* Cd4SeSTe2 (#10): DFT-PBEsol mean distance from the Cd site to its 6 nearest neighbours 2.885 Å